Computed values

We ran HSE06 + SOC on the GaSb/In0.625Al0.1875Ga0.1875As0.75Sb0.25 heterojunction, coherently strained to (001)-oriented GaSb and found that its conduction band lineup (In0.625Al0.1875Ga0.1875As0.75Sb0.25 measured from GaSb) is -0.558 eV, its valence band lineup (GaSb measured from In0.625Al0.1875Ga0.1875As0.75Sb0.25) is 0.415 eV, its calculated E_g(GaSb) is 0.589 eV and its calculated E_g(In0.625Al0.1875Ga0.1875As0.75Sb0.25) is 0.446 eV.

When the BaTiO3/BiScO3 heterojunction, coherently strained to (001)-oriented AgNbO3 is calculated with a dielectric-dependent hybrid + SOC (remark: this method failed a lab check: barrier for electrons), the conduction band lineup (BiScO3 measured from BaTiO3) is 1.25 eV.

We ran HSE06 + SOC on the GaAsSb (Sb fraction 0.25)/In0.125Al0.125Ga0.75As heterojunction, coherently strained to (001)-oriented GaAs and found that its conduction band lineup (In0.125Al0.125Ga0.75As measured from GaAs0.75Sb0.25) is -0.0483 eV, its valence band lineup (GaAs0.75Sb0.25 measured from In0.125Al0.125Ga0.75As) is 0.387 eV, its calculated E_g(GaAs0.75Sb0.25) is 0.941 eV and its calculated E_g(In0.125Al0.125Ga0.75As) is 1.28 eV.

When In0.5625Ga0.4375As/InP on InP(110) is calculated with HSE06 + SOC, the conduction band lineup (InP measured from In0.5625Ga0.4375As) is 0.320 eV, the valence band lineup (In0.5625Ga0.4375As measured from InP) is 0.456 eV, the calculated E_g(In0.5625Ga0.4375As) is 0.608 eV and the calculated E_g(InP) is 1.38 eV.

When the β-(In0.125Ga0.875)2O3/β-Al0.5In0.25Ga1.25O3 heterojunction, coherently strained to (−201)-oriented β-(In0.125Ga0.875)2O3 is calculated with a dielectric-dependent hybrid + SOC, the conduction band lineup (β-Al0.5In0.25Ga1.25O3 measured from β-(In0.125Ga0.875)2O3) is 0.317 eV, the calculated E_g(β-(In0.125Ga0.875)2O3) is 4.76 eV and the calculated E_g(β-Al0.5In0.25Ga1.25O3) is 5.01 eV.

When the PbZr0.25Ti0.75O3/KNbO3 heterojunction, coherently strained to (001)-oriented KNbO3 is calculated with a dielectric-dependent hybrid + SOC (remark: this method failed a lab check: barrier for electrons), the conduction band lineup (KNbO3 measured from PbZr0.25Ti0.75O3) is -0.390 eV.

When β-Ga2O3/β-Al0.75In0.5Ga0.75O3 on β-Al0.5Ga1.5O3(010) is calculated with a dielectric-dependent hybrid + SOC, the conduction band lineup (β-Al0.75In0.5Ga0.75O3 measured from β-Ga2O3) is -0.104 eV, the calculated E_g(β-Ga2O3) is 5.16 eV and the calculated E_g(β-Al0.75In0.5Ga0.75O3) is 4.94 eV.

When the SiGe (Ge fraction 0.84375)/SiGe (Ge fraction 0.96875) heterojunction, coherently strained to (001)-oriented Si0.3125Ge0.6875 is calculated with HSE06 + SOC, the conduction band lineup (Si0.03125Ge0.96875 measured from Si0.15625Ge0.84375) is -0.0214 eV, the valence band lineup (Si0.15625Ge0.84375 measured from Si0.03125Ge0.96875) is -0.129 eV, the calculated E_g(Si0.15625Ge0.84375) is 0.884 eV and the calculated E_g(Si0.03125Ge0.96875) is 0.734 eV.

We ran HSE06 + SOC on the GaAs/In0.125Al0.875As0.75P0.25 heterojunction, coherently strained to (110)-oriented GaAs and found that its conduction band lineup (In0.125Al0.875As0.75P0.25 measured from GaAs) is 0.0673 eV, its valence band lineup (GaAs measured from In0.125Al0.875As0.75P0.25) is 0.566 eV, its calculated E_g(GaAs) is 1.30 eV and its calculated E_g(In0.125Al0.875As0.75P0.25) is 1.94 eV.

We ran HSE06 + SOC on Al0.625Ga0.375As/Al0.25Ga0.75As on GaAs(001) and found that its conduction band lineup (Al0.25Ga0.75As measured from Al0.625Ga0.375As) is -0.115 eV, its valence band lineup (Al0.625Ga0.375As measured from Al0.25Ga0.75As) is -0.217 eV, its calculated E_g(Al0.625Ga0.375As) is 1.95 eV and its calculated E_g(Al0.25Ga0.75As) is 1.62 eV.

We ran HSE06 + SOC on the SiGe (Ge fraction 0.34375)/Ge heterojunction, coherently strained to (001)-oriented Si0.65625Ge0.34375 and found that its conduction band lineup (Ge measured from Si0.65625Ge0.34375) is 0.314 eV, its valence band lineup (Si0.65625Ge0.34375 measured from Ge) is -0.683 eV, its calculated E_g(Si0.65625Ge0.34375) is 1.00 eV and its calculated E_g(Ge) is 0.633 eV.

When In0.6875Ga0.3125P/Al0.6875Ga0.3125As on Al0.6875Ga0.3125As(110) is calculated with HSE06 + SOC, the conduction band lineup (Al0.6875Ga0.3125As measured from In0.6875Ga0.3125P) is 0.258 eV, the valence band lineup (In0.6875Ga0.3125P measured from Al0.6875Ga0.3125As) is 0.0189 eV, the calculated E_g(In0.6875Ga0.3125P) is 1.69 eV and the calculated E_g(Al0.6875Ga0.3125As) is 1.97 eV.

We ran HSE06 + SOC on the SiGe (Ge fraction 0.875)/In0.0625Al0.75Ga0.1875As0.8125P0.1875 heterojunction, coherently strained to (110)-oriented GaAs (remark: this method failed a lab check: barrier for electrons) and found that its conduction band lineup (In0.0625Al0.75Ga0.1875As0.8125P0.1875 measured from Si0.125Ge0.875) is 0.125 eV.

When the SiGe (Ge fraction 0.125)/SiGe (Ge fraction 0.25) heterojunction, coherently strained to (001)-oriented Si0.75Ge0.25 is calculated with HSE06 + SOC, the conduction band lineup (Si0.75Ge0.25 measured from Si0.875Ge0.125) is 0.103 eV, the valence band lineup (Si0.875Ge0.125 measured from Si0.75Ge0.25) is -0.0800 eV, the calculated E_g(Si0.875Ge0.125) is 0.997 eV and the calculated E_g(Si0.75Ge0.25) is 1.02 eV.

When the In0.8125Ga0.1875As0.0625P0.9375/InP heterojunction, coherently strained to (110)-oriented InP is calculated with HSE06 + SOC, the conduction band lineup (InP measured from In0.8125Ga0.1875As0.0625P0.9375) is 0.0313 eV, the valence band lineup (In0.8125Ga0.1875As0.0625P0.9375 measured from InP) is 0.0819 eV, the calculated E_g(In0.8125Ga0.1875As0.0625P0.9375) is 1.27 eV and the calculated E_g(InP) is 1.38 eV.

We ran a dielectric-dependent hybrid + SOC on PbHfO3/BaSnO3 on Sr0.5Ca0.5ZrO3(001) (remark: this method failed a lab check: barrier for electrons) and found that its conduction band lineup (BaSnO3 measured from PbHfO3) is -1.40 eV.

We ran HSE06 + SOC on the MgS/Hg0.25Zn0.75S0.875Te0.125 heterojunction, coherently strained to (001)-oriented ZnSe and found that its conduction band lineup (Hg0.25Zn0.75S0.875Te0.125 measured from MgS) is -1.18 eV, its valence band lineup (MgS measured from Hg0.25Zn0.75S0.875Te0.125) is -1.60 eV, its calculated E_g(MgS) is 4.54 eV and its calculated E_g(Hg0.25Zn0.75S0.875Te0.125) is 1.76 eV.

When the InAlAs (In fraction 0.6875)/In0.375Al0.625As0.75Sb0.25 heterojunction, coherently strained to (001)-oriented In0.6875Al0.3125As is calculated with HSE06 + SOC, the conduction band lineup (In0.375Al0.625As0.75Sb0.25 measured from In0.6875Al0.3125As) is 0.464 eV, the valence band lineup (In0.6875Al0.3125As measured from In0.375Al0.625As0.75Sb0.25) is -0.155 eV, the calculated E_g(In0.6875Al0.3125As) is 0.980 eV and the calculated E_g(In0.375Al0.625As0.75Sb0.25) is 1.29 eV.

We ran HSE06 + SOC on the ZnCdSe (Zn fraction 0.375)/HgMgSe (Hg fraction 0.4375) heterojunction, coherently strained to (001)-oriented InP and found that its conduction band lineup (Hg0.4375Mg0.5625Se measured from Zn0.375Cd0.625Se) is -0.185 eV, its valence band lineup (Zn0.375Cd0.625Se measured from Hg0.4375Mg0.5625Se) is 0.101 eV, its calculated E_g(Zn0.375Cd0.625Se) is 1.62 eV and its calculated E_g(Hg0.4375Mg0.5625Se) is 1.53 eV.

We ran HSE06 + SOC on the InAlSb (In fraction 0.625)/InAsSb (Sb fraction 0.8125) heterojunction, coherently strained to (001)-oriented InAs0.1875Sb0.8125 (remark: a layer has next to no gap) and found that its conduction band lineup (InAs0.1875Sb0.8125 measured from In0.625Al0.375Sb) is -0.623 eV, its valence band lineup (In0.625Al0.375Sb measured from InAs0.1875Sb0.8125) is -0.0606 eV, its calculated E_g(In0.625Al0.375Sb) is 0.667 eV and its calculated E_g(InAs0.1875Sb0.8125) is -0.0163 eV.

When the InAs/GaAsSb (Sb fraction 0.9375) heterojunction, coherently strained to (001)-oriented InAs0.3125P0.6875 is calculated with HSE06 + SOC, the conduction band lineup (GaAs0.0625Sb0.9375 measured from InAs) is 0.955 eV, the valence band lineup (InAs measured from GaAs0.0625Sb0.9375) is -0.615 eV, the calculated E_g(InAs) is 0.318 eV and the calculated E_g(GaAs0.0625Sb0.9375) is 0.658 eV.

When the AlGaAs (Al fraction 0.8125)/GaAs heterojunction, coherently strained to (001)-oriented GaAs is calculated with HSE06 + SOC, the conduction band lineup (GaAs measured from Al0.8125Ga0.1875As) is -0.188 eV, the valence band lineup (Al0.8125Ga0.1875As measured from GaAs) is -0.475 eV, the calculated E_g(Al0.8125Ga0.1875As) is 1.97 eV and the calculated E_g(GaAs) is 1.30 eV.

When the In0.375Al0.375Ga0.25As0.1875P0.6875Sb0.125/InP heterojunction, coherently strained to (001)-oriented InP is calculated with HSE06 + SOC, the conduction band lineup (InP measured from In0.375Al0.375Ga0.25As0.1875P0.6875Sb0.125) is -0.435 eV, the valence band lineup (In0.375Al0.375Ga0.25As0.1875P0.6875Sb0.125 measured from InP) is 0.302 eV, the calculated E_g(In0.375Al0.375Ga0.25As0.1875P0.6875Sb0.125) is 1.52 eV and the calculated E_g(InP) is 1.38 eV.

When the In0.9375Al0.0625As0.6875P0.3125/InAsP (P fraction 0.5) heterojunction, coherently strained to (001)-oriented AlP0.25Sb0.75 is calculated with HSE06 + SOC, the conduction band lineup (InAs0.5P0.5 measured from In0.9375Al0.0625As0.6875P0.3125) is 0.00189 eV, the valence band lineup (In0.9375Al0.0625As0.6875P0.3125 measured from InAs0.5P0.5) is 0.0589 eV, the calculated E_g(In0.9375Al0.0625As0.6875P0.3125) is 0.749 eV and the calculated E_g(InAs0.5P0.5) is 0.810 eV.

We ran HSE06 + SOC on the SiSn (Sn fraction 0.03125)/SiGe (Ge fraction 0.125) heterojunction, coherently strained to (001)-oriented Si and found that its conduction band lineup (Si0.875Ge0.125 measured from Si0.96875Sn0.03125) is 0.0437 eV, its valence band lineup (Si0.96875Sn0.03125 measured from Si0.875Ge0.125) is 0.00746 eV, its calculated E_g(Si0.96875Sn0.03125) is 0.971 eV and its calculated E_g(Si0.875Ge0.125) is 1.02 eV.

When the CdMgSe (Cd fraction 0.5625)/MgSTe (Te fraction 0.25) heterojunction, coherently strained to (001)-oriented MgSe is calculated with HSE06 + SOC, the conduction band lineup (MgS0.75Te0.25 measured from Cd0.5625Mg0.4375Se) is 0.958 eV, the valence band lineup (Cd0.5625Mg0.4375Se measured from MgS0.75Te0.25) is -0.0779 eV, the calculated E_g(Cd0.5625Mg0.4375Se) is 2.20 eV and the calculated E_g(MgS0.75Te0.25) is 3.08 eV.

When the SiGe (Ge fraction 0.4375)/SiGe (Ge fraction 0.75) heterojunction, coherently strained to (001)-oriented Si is calculated with HSE06 + SOC, the conduction band lineup (Si0.25Ge0.75 measured from Si0.5625Ge0.4375) is 0.125 eV, the valence band lineup (Si0.5625Ge0.4375 measured from Si0.25Ge0.75) is -0.333 eV, the calculated E_g(Si0.5625Ge0.4375) is 0.816 eV and the calculated E_g(Si0.25Ge0.75) is 0.608 eV.

When the ZnMgS (Zn fraction 0.6875)/ZnSeTe (Te fraction 0.1875) heterojunction, coherently strained to (001)-oriented GaAs is calculated with HSE06 + SOC, the conduction band lineup (ZnSe0.8125Te0.1875 measured from Zn0.6875Mg0.3125S) is -0.168 eV, the valence band lineup (Zn0.6875Mg0.3125S measured from ZnSe0.8125Te0.1875) is -1.18 eV, the calculated E_g(Zn0.6875Mg0.3125S) is 3.35 eV and the calculated E_g(ZnSe0.8125Te0.1875) is 2.01 eV.

When the InGaSb (In fraction 0.125)/In0.1875Al0.3125Ga0.5As0.375Sb0.625 heterojunction, coherently strained to (001)-oriented GaSb is calculated with HSE06 + SOC, the conduction band lineup (In0.1875Al0.3125Ga0.5As0.375Sb0.625 measured from In0.125Ga0.875Sb) is -0.00670 eV, the valence band lineup (In0.125Ga0.875Sb measured from In0.1875Al0.3125Ga0.5As0.375Sb0.625) is 0.323 eV, the calculated E_g(In0.125Ga0.875Sb) is 0.453 eV and the calculated E_g(In0.1875Al0.3125Ga0.5As0.375Sb0.625) is 0.769 eV.

When the GaAs/InAlP (In fraction 0.6875) heterojunction, coherently strained to (001)-oriented GaAs is calculated with HSE06 + SOC, the conduction band lineup (In0.6875Al0.3125P measured from GaAs) is 0.295 eV, the valence band lineup (GaAs measured from In0.6875Al0.3125P) is 0.537 eV, the calculated E_g(GaAs) is 1.30 eV and the calculated E_g(In0.6875Al0.3125P) is 2.14 eV.

We ran HSE06 + SOC on the InGaP (In fraction 0.5)/In0.5Al0.125Ga0.375P heterojunction, coherently strained to (001)-oriented GaAs and found that its conduction band lineup (In0.5Al0.125Ga0.375P measured from In0.5Ga0.5P) is 0.0744 eV, its valence band lineup (In0.5Ga0.5P measured from In0.5Al0.125Ga0.375P) is 0.0626 eV, its calculated E_g(In0.5Ga0.5P) is 1.92 eV and its calculated E_g(In0.5Al0.125Ga0.375P) is 2.05 eV.

We ran HSE06 + SOC on Hg0.4375Cd0.5625S/Hg0.1875Cd0.8125S on InP(001) and found that its conduction band lineup (Hg0.1875Cd0.8125S measured from Hg0.4375Cd0.5625S) is 0.293 eV, its valence band lineup (Hg0.4375Cd0.5625S measured from Hg0.1875Cd0.8125S) is 0.166 eV, its calculated E_g(Hg0.4375Cd0.5625S) is 1.27 eV and its calculated E_g(Hg0.1875Cd0.8125S) is 1.73 eV.